With diffusion Monte Carlo on cohesion (with LDA's fixed nodes), we obtain for C6 F4 O2 in P21/c an E_coh (DMC) of 5.29 eV per atom.

With diffusion Monte Carlo on cohesion (with LDA's fixed nodes), we obtain for KZrS2F in Pnma an E_coh (DMC) of 4.89 eV per atom.

With diffusion Monte Carlo on cohesion (with LDA's fixed nodes), we obtain for Al2 C1 S1 in I-42d an E_coh (DMC) of 5.16 eV per atom.

Calculations on Ba4 O1 P2 in I4/mmm with diffusion Monte Carlo on cohesion (with LDA's fixed nodes) yield an E_coh (DMC) of 4.07 eV per atom.

Calculations on Be2TeSe in I-42d with diffusion Monte Carlo on cohesion (with LDA's fixed nodes) yield an E_coh (DMC) of 3.69 eV per atom.

With diffusion Monte Carlo on cohesion (with LDA's fixed nodes), we obtain for orthorhombic BaSiO3 an E_coh (DMC) of 6.25 eV per atom.

With diffusion Monte Carlo on cohesion (with LDA's fixed nodes), we obtain for As1 Li1 O4 Sr1 in P61 an E_coh (DMC) of 4.88 eV per atom.

Calculations on SbSiTe3 in R-3 with diffusion Monte Carlo on cohesion (with LDA's fixed nodes) yield an E_coh (DMC) of 3.00 eV per atom.

Calculations on bridgmanite (MgSiO3) with diffusion Monte Carlo on cohesion (with LDA's fixed nodes) yield an E_coh (DMC) of 5.84 eV per atom.

With diffusion Monte Carlo on cohesion (with LDA's fixed nodes), we obtain for brenkite (Ca2(CO3)F2) an E_coh (DMC) of 5.77 eV per atom.

With diffusion Monte Carlo on cohesion (with LDA's fixed nodes), we obtain for AlSiTe in R-3m an E_coh (DMC) of 3.88 eV per atom.

Calculations on Al2 O3 in Cmc21 with diffusion Monte Carlo on cohesion (with LDA's fixed nodes) yield an E_coh (DMC) of 6.35 eV per atom. When Al2 O3 (phase not stated) is measured, the cohesive energy is 3076 kJ/mol (298 K, standard enthalpy of atomisation).

With diffusion Monte Carlo on cohesion (with LDA's fixed nodes), we obtain for Ca2 O1 P2 Sr2 in I4/mmm an E_coh (DMC) of 4.25 eV per atom.

Calculations on Ca3 P1 Sb1 in Pm-3m with diffusion Monte Carlo on cohesion (with LDA's fixed nodes) yield an E_coh (DMC) of 3.41 eV per atom.

Calculations on Ba2 O5 S1 in C2/m with diffusion Monte Carlo on cohesion (with LDA's fixed nodes) yield an E_coh (DMC) of 5.03 eV per atom.

Calculations on Al5Sb3Te3 in Pmm2 with diffusion Monte Carlo on cohesion (with LDA's fixed nodes) yield an E_coh (DMC) of 3.43 eV per atom.

With diffusion Monte Carlo on cohesion (with LDA's fixed nodes), we obtain for P2 Se6 Sr2 in P21/c an E_coh (DMC) of 3.68 eV per atom.

Calculations on Ba3Sr4O7 in R-3m with diffusion Monte Carlo on cohesion (with LDA's fixed nodes) yield an E_coh (DMC) of 5.19 eV per atom.

With diffusion Monte Carlo on cohesion (with LDA's fixed nodes), we obtain for Ba4 C4 F2 Mg1 N8 in P21/c an E_coh (DMC) of 5.64 eV per atom.

Calculations on H3 O4 P1 in R3 with diffusion Monte Carlo on cohesion (with LDA's fixed nodes) yield an E_coh (DMC) of 4.31 eV per atom. In experiments on H3 O4 P1 (P21/c), the cohesive energy is 3243.3 kJ/mol (298 K).

With diffusion Monte Carlo on cohesion (with LDA's fixed nodes), we obtain for Ca1 N10 Si7 in Pc an E_coh (DMC) of 5.91 eV per atom.

With diffusion Monte Carlo on cohesion (with LDA's fixed nodes), we obtain for Al2 Be1 N4 Si1 in I-42m an E_coh (DMC) of 5.81 eV per atom.

With diffusion Monte Carlo on cohesion (with LDA's fixed nodes), we obtain for C1 Mg2 in Fm-3m an E_coh (DMC) of 3.39 eV per atom.

Calculations on grossite CaAl4O7 with diffusion Monte Carlo on cohesion (with LDA's fixed nodes) yield an E_coh (DMC) of 6.32 eV per atom.